Simulation summary

- the gas-phase reaction WCl5(SMe) → WCl5 + SMe: a collision-limit estimate on CCSD(T)//PBE0-D3(BJ) (remark: not checked against measurements; spin-orbit coupling is treated only roughly) log10(k∞,max/s⁻¹) at 200 °C 2.8, log10(k∞,max/s⁻¹) at 300 °C 5.5, log10(k∞,max/s⁻¹) at 400 °C 7.4
- interstitial-type O defect near the boundary of non-crystalline SiO$_{2}$ on non-crystalline InGaZnO$_{4}$, 3.2 Å into the amorphous InGaZnO4 from interface 2, bonded to 2 In + 1 O at charge +1, bonded to 3 In + 1 Zn at charge -2: HSE06 hybrid DFT (remark: one site in one model; includes a wider rearrangement of the stack; this method missed its lab check) ε(+1/0) − E$_{VBM}$, a-InGaZnO$_{4}$ 1.53 eV, E$_{C}$ − E$_{t}$ (+1/0, a-InGaZnO$_{4}$) 1.10 eV, ε(+1/0) − E$_{VBM}$, a-SiO$_{2}$ 2.70 eV, E$_{C}$ − E$_{t}$ (+1/0, a-SiO$_{2}$) 4.78 eV
- hydroxylated α-Al$_{2}$O$_{3}$(0001) surface with 15.3 bridging OH groups per nm², surface O atom (bonded to 2 Al, and to Al of the adsorbate; accepting an H bond from O; level with the adsorbate-free surface's top heavy atom) beside the adsorbed product of the step O-H* + AlMe3 → O-AlMe2* + CH4, coverage 0.73 per nm²: r2SCAN+rVV10 (remark: the product may have lower forms) smallest bonded O–Al distance 1.79 angstrom, max. O-Al bond distance 1.89 angstrom, interatomic distance of the O-Al bond (substrate to adsorbate) 1.79 angstrom, H···A hydrogen-bond length (accepted from O) 2.16 angstrom
- gaseous GeHI, name: iodogermylene: ωB97X-D3(BJ) ZPE 0.181 eV
- self-standing TiO$_{2}$(100) film of 6 cationic layers derived from the bulk brookite structure, indexed on a 9.2 × 5.4 × 5.1 Å cell, with 1 NH3 taken up on each face per 28 Å² cell: HSE06 on r2SCAN+rVV10 geometries (remark: this method missed its lab check; sensitive to the arrangement of H; the k-mesh can miss a band edge) ionisation energy from the bulk band edge (mean of both faces) 6.86 eV
- amorphous SiO2 with 4.1 OH per nm², etch step (*O)3Si(OH) + HCOOH(g) → (*O)2Si(OCHO)(OH) + *OH (HCOOH breaking the Si-O back bond), at the Si that starts bonded to O at 1.59, O at 1.62, O at 1.64 and O at 1.65 Å, whose 1.62 Å bond breaks, 1.45 nm² cell: rev-vdW-DF2//r2SCAN+rVV10 (remark: not checked against measurements; one patch of a glass that a learned potential made; one site of one small amorphous model; the surface is metastable, as it has a lower form) initial-state adsorption energy E$_{ad}$ (negative for binding) -0.87 eV, reaction energy from separated reactants to product 0.44 eV, net energy change from non-interacting reactants to product at the preferred site among those tested -0.94 eV
- free-standing (100) slab of polar orthorhombic (Pca21) Hf$_{0.5}$Zr$_{0.5}$O$_{2}$ with 6 cation layers, polar axis c, Hf and Zr in alternate planes, 1×2 cell, bare, doped with 2 N for O and 1 O vacancy per 51 Å² cell, dopants in the middle layers: PBEsol on r2SCAN+rVV10 geometries (remark: not checked against measurements; the doped film is only metastable) reaction energy for N doping by NH$_{3}$ with H$_{2}$O given off 2.924 eV per N
- the aqueous cleavage of the Hf-O bond of HfF3-OSi(OH)3 (a cluster model of a silicate of Hf) by OH⁻, 3 further explicit waters, etchant at 1 mol/L, hydrolysis: PBE0-D3(BJ)/SMD//B3LYP-D4 (remark: this method missed its lab check; no saddle was found, so a constrained structure stands in for it; includes the metal's uptake of water; the metal may hold too few waters; forms with a further bridge, which can be much lower, were left out) ΔG$_{TS}$ relative to the free reactants for Hf–O bond scission at 25 °C -77.2 kJ/mol
- wurtzite GaN with Be on 16.7% of the cation sites and Ti on 16.7% of the cation sites, stress-free, one quasi-random Ga32Be8Ti8N48 cell, single domain: r2SCAN+rVV10 (remark: this method missed its lab check) piezoelectric coefficient d$_{33}$ 5.2 pm/V, piezoelectric coefficient d$_{31}$ -1.9 pm/V, piezoelectric coefficient d$_{15}$ -1.5 pm/V, film piezoelectric modulus d33,f under substrate clamping, along c 3.81 pm/V
- EI fragmentation CuCl(PF$_{3}$) + e⁻ → [PF$_{3}$]⁺ + CuCl + 2e⁻ (gas phase): ωB97M-V//ωB97X-D3(BJ) (remark: not checked against measurements) thermochemical threshold at 0 K 12.85 eV
- zircon-type hafnium orthosilicate, F interstitial defect, with the pure elements as reservoirs: HSE06 hybrid DFT (remark: a lower state may be missing; not checked against measurements) defect formation energy at mid-gap -0.03 eV, favored charge state for the Fermi level at the gap center -1 e, defect formation energy of the +2 charge state for E$_{F}$ at the valence band edge -1.61 eV, defect formation energy of the +1 charge state for E$_{F}$ at the valence band edge -0.80 eV, defect formation energy of the -1 charge state for E$_{F}$ at the valence band edge 3.58 eV
- gaseous CoI, name: cobalt monoiodide: CCSD(T)//ωB97X-D3(BJ) (remark: not checked against measurements; includes a large, rough spin-orbit shift; a ground state's spin is unsure; probably a little low, as the bonds to iodine come out too short) vertical detachment energy of the anion 1.59 eV